At the non-spin-polarized r2SCAN+rVV10//rev-vdW-DF2 in VASP level, cleavage of adsorbed SiClF into adsorbed SiCl and F on Mo3Si(110) (remark: the same calculation in rev-vdW-DF2 missed its lab check; these minima needn't be the lowest) shows a forward activation energy from the local minimum immediately preceding the transition state of 0.267 eV and a reverse Ea from the product-side minimum next to the TS of 0.474 eV.
According to non-spin-polarized r2SCAN+rVV10//rev-vdW-DF2 in VASP, the reaction CNH2* → NH2* + C* on Al3Ta(110) (remark: the same calculation in rev-vdW-DF2 missed its lab check; these minima needn't be the lowest) has a forward activation energy from the local minimum immediately preceding the transition state of 0.783 eV and a reverse Ea from the product-side minimum next to the TS of 2.071 eV.
At the non-spin-polarized r2SCAN+rVV10//rev-vdW-DF2 in VASP level, the reaction SiC* → C* + Si* on Rh(111) (remark: the same calculation in rev-vdW-DF2 missed its lab check; these minima needn't be the lowest) shows a forward activation energy from the local minimum immediately preceding the transition state of 0.219 eV and a reverse Ea from the product-side minimum next to the TS of 0.530 eV.
At the non-spin-polarized r2SCAN+rVV10//rev-vdW-DF2 level, the reaction NH2* + O* → NH* + OH* on TiN(100) (remark: the same calculation in rev-vdW-DF2 missed its lab check; these minima needn't be the lowest) shows a forward activation energy from the local minimum immediately preceding the transition state of 0.666 eV and a reverse Ea from the product-side minimum next to the TS of 0.112 eV.
At the non-spin-polarized r2SCAN+rVV10//rev-vdW-DF2 in VASP level, the reaction C2H5* → C2H4* + H* on hexagonal MoSi2(10-11) (remark: the same calculation in rev-vdW-DF2 missed its lab check; these minima needn't be the lowest) shows a forward activation energy from the local minimum immediately preceding the transition state of 1.060 eV and a reverse Ea from the product-side minimum next to the TS of 0.172 eV.
At the non-spin-polarized r2SCAN+rVV10//rev-vdW-DF2 in VASP level, the reaction Ti(N(CH3)2)2Cl2* + H* → Ti(N(CH3)2)Cl2* + HN(CH3)2* on Al3Ti(110) (remark: the same calculation in rev-vdW-DF2 missed its lab check; these minima needn't be the lowest) shows a forward activation energy from the local minimum immediately preceding the transition state of 1.496 eV and a reverse Ea from the product-side minimum next to the TS of 0.973 eV.
At the non-spin-polarized r2SCAN+rVV10//rev-vdW-DF2 in VASP level, the breakup of surface-bound SiHCH3 into adsorbed CH3 and SiH fragments on the (100) face of CoSi (remark: the same calculation in rev-vdW-DF2 missed its lab check; these minima needn't be the lowest) shows a forward activation energy from the local minimum immediately preceding the transition state of 0.556 eV and a reverse Ea from the product-side minimum next to the TS of 0.117 eV.
At the non-spin-polarized r2SCAN+rVV10//rev-vdW-DF2 in VASP level, the reaction CCCC* → CCC* + C* on PtSi(011) (remark: the same calculation in rev-vdW-DF2 missed its lab check; these minima needn't be the lowest) shows a forward activation energy from the local minimum immediately preceding the transition state of 3.145 eV and a reverse Ea from the product-side minimum next to the TS of 0.682 eV.
At the non-spin-polarized r2SCAN+rVV10//rev-vdW-DF2 in VASP level, the reaction CH2CHCH* → CHCHCH* + H* on IrAl(110) (remark: the same calculation in rev-vdW-DF2 missed its lab check; these minima needn't be the lowest) shows a forward activation energy from the local minimum immediately preceding the transition state of 0.293 eV and a reverse Ea from the product-side minimum next to the TS of 0.363 eV.
According to non-spin-polarized r2SCAN+rVV10//rev-vdW-DF2 in VASP, the reaction cyclo[CH(SiH2)CHCHCHCH]* → (Cp)* + SiH2* on NiSi2(111) (remark: the same calculation in rev-vdW-DF2 missed its lab check; these minima needn't be the lowest) has a forward activation energy from the local minimum immediately preceding the transition state of 0.520 eV and a reverse Ea from the product-side minimum next to the TS of 0.844 eV.
According to non-spin-polarized r2SCAN+rVV10//rev-vdW-DF2, the reaction CuI* + Al* → AlI* + Cu* on Cu(111) (remark: the same calculation in rev-vdW-DF2 missed its lab check; these minima needn't be the lowest) has a forward activation energy from the local minimum immediately preceding the transition state of 0.437 eV and a reverse Ea from the product-side minimum next to the TS of 0.037 eV.
At the non-spin-polarized r2SCAN+rVV10//rev-vdW-DF2 level, cleavage of adsorbed SiH3CH2CHCH2 into adsorbed SiH2CH2CHCH2 and H on CoSi2(111) (remark: the same calculation in rev-vdW-DF2 missed its lab check; these minima needn't be the lowest) shows a forward activation energy from the local minimum immediately preceding the transition state of 0.172 eV and a reverse Ea from the product-side minimum next to the TS of 0.902 eV.